HSE06 predicts that TiHfCAs [P63mc] has a ΔE<sub>f</sub> of -1.0 eV atom⁻¹.

HSE06 gives LaMg<sub>2</sub>NbO<sub>6</sub> [R3, rhombohedral] a ΔE<sub>f</sub> of -3.0 eV atom⁻¹.

PBEsol predicts that NbMo3CN3 [P3m1] has a ΔE<sub>f</sub> of -0.7 eV atom⁻¹.

MS-B86bl gives Nd2Ir3Pt [R-3m] a ΔE<sub>f</sub> of -0.7 eV atom⁻¹.

vdW-DF-cx predicts that SrAgZnGa2 [I-4m2] has a ΔE<sub>f</sub> of -0.4 eV atom⁻¹.

rVV10 gives SbScSnTe<sub>4</sub> [R3m, rhombohedral] a ΔE<sub>f</sub> of -0.5 eV atom⁻¹.

MACE-MPA-0 (machine-learned potential) predicts that Mo<sub>3</sub>RhTi<sub>4</sub> [Pmmm, orthorhombic] has a ΔE<sub>f</sub> of -0.3 eV atom⁻¹.

HSE06 predicts that Ta2W3Ru4 [P-3m1] (remark: doubtful: it includes the strain energy of another functional's geometry) has a ΔE<sub>f</sub> of 0.0 eV atom⁻¹.